GaAuSSe in R3m
functional: GGA-PBE
N(E) within ~0.2 eV of EF: 0.416 states/eV per atom
average electron speed at the Fermi level: 6.094 10⁵ m/s

BiSbSe3, 2D sheet
functional: r²SCAN
remark: doubtful
ionization energy: 5.92 eV

Al2Ga2SiO8 in C2/m
functional: GGA-PBEsol
Debye temperature from elastic wave velocities: 696.5 K

ordered Si0.5Ge0.5 in P6_3/mmc
functional: SevenNet-l3i5 (machine-learned potential)
ΔEf: 0.26 eV per atom

BST50 in Cm, under uniaxial strain of +1% in the [100] direction
functional: GGA-PBEsol
longest Sr bond length in the first coordination shell: 2.978 Å

SrCaAsCl in Pmmm
functional: PET-OMat-S (machine-learned potential)
arithmetic mean of the Voigt and Reuss shear moduli: 24.30 GPa
E_Hill: 59.44 GPa
νH: 0.223
vL (polycrystal): 4.471 km/s
transverse wave speed cT in a polycrystalline solid: 2.670 km/s
Debye temperature from elastic wave velocities: 286.4 K

Ti2TaNbO8 in Pm, +2.4% biaxial strain in the (100) plane
functional: GGA-PBE
remark: doubtful
N(E) within ~0.4 eV of EF: 0.511 states/eV per atom

GeSi3 in R3m
functional: GFN1-xTB (tight binding)
min. optical phonon freq. at Γ (imag. as negative): 79.60 1/cm

CaSrZr2O6 in P4/mmm
functional: BLYP
remark: doubtful
directionally averaged hole effective mass (harmonic mean): 1.345 mₑ

perovskite lanthanum indate, +2% equibiaxial strain in (001), other strain components zero
functional: GGA-PBE
mean distance to the closest neighbouring atom: 2.254 Å
min. In–1NN distance: 2.204 Å
longest In bond length in the first coordination shell: 2.265 Å

ordered Na0.5Li0.5S in P6_3/mmc, (0001) plane strained biaxially by +1.5%
functional: HSE06@PBE
calculated energy band gap: 2.09 eV

hcp silver
functional: GGA-PBE
bulk modulus K: 90 GPa
lab value: Ag (fcc, Fm-3m): bulk modulus = 100.7 GPa